DFT results

| Crystal | Symmetry | Case | Theory | Remark | Result |
|---|---|---|---|---|---|
| Cu3Au-type Ir₃V | - | vanadium-site In, 1 in 8 | rev-vdW-DF2 | doubtful: it includes the strain energy of another functional's geometry | energy of substitution 2.11 eV |
| Bi₃TiBa | P6₃/mmc | - | PET-OMAD-S (machine-learned potential) | - | V/N 30.1 Å³ per atom |
| MgZn2O3 | Pm | neutral Mg vacancy (site 2 of 2), 24-atom cell | DFT (r2SCAN) | - | average outward displacement of the defect's nearest neighbors 0.203 angstrom; maximum host-atom displacement 0.239 angstrom |
| Ga₂AgNb | P4/mmm | - | DFT (PBEsol) | - | electronic DOS in a window of about ±0.4 eV centered on the Fermi energy 0.328 states/eV per atom |
| Ti₂PdGe₂ (100) | P4/mbm | 12.8 Å film | DFT (PBEsol) | - | workfunction 3.79 eV |
| AgZnGa | P3m1 | - | PET-OMat-S (machine-learned potential) | - | lowest Γ-point phonon frequency excluding acoustic modes (imaginary reported as negative) 43.41 cm⁻¹ |
| barite-type potassium tetrafluoroborate (001) | - | 10.5 Å film | hybrid DFT (HSE06) | - | electron affinity (EA) 0.88 eV |
| NbTi₄Ge₃ | I4/mcm | - | PET-OMAD-S (machine-learned potential) | - | V/N 15.7 Å³ per atom |
| Sn₂GeSi (101̄0) | P3̄m1 | 14.6 Å film, hydrogen-capped | DFT (r2SCAN) | - | electronic DOS in a window of about ±0.2 eV centered on the Fermi energy 0.039 states/eV per atom; surface energy referenced to the bulk and molecular H₂ 0.035 J/m² |
| MgLiFrTe₂ | I4̄m2 | Fr-site Rb, 1 in 5 | hybrid DFT (HSE06) | - | calculated largest gap near E_F 3.092 eV; calculated energy of the lowest unoccupied state relative to the highest occupied state 3.092 eV |
| CoTa₄P | P4/mcc | neutral H at an interstitial site, 24-atom cell, from the pure elements | MACE-MPA-0 (machine-learned potential) | - | ΔE_f -0.18 eV |
| AuRb₂K₃O₂Te | P4̄m2 | - | DFT (PBEsol) | - | ε(0) 8.2 |